bare amorphous HfO₂ surface, reaction [C4H9S]* + Hf(NMe2)4 → NMe2* + [C4H9S]Hf(NMe2)3 (Hf(NMe2)4 = tetrakis(dimethylamido)hafnium) at a full inhibitor layer of butanethiol (bound by BuSH → C4H9S* + H*; 0.8 per nm²), cell footprint 1.19 nm² by r2SCAN+rVV10 (remark: not checked against measurements; in the adsorbed product the ligand only bridges to the surface; one patch of a glass that a learned potential made) -> reaction energy with the products still adsorbed, referenced to the separated reactants -1.26 eV